{"compound": "Al3InSe4", "space_group": "P1", "method": "r2SCAN+D3(BJ)", "remark": "doubtful: the cell and its end members may not have kept one structure", "excess enthalpy over a mechanical mixture of C2/m InSe and C2/m AlSe [meV per atom]": -1.153}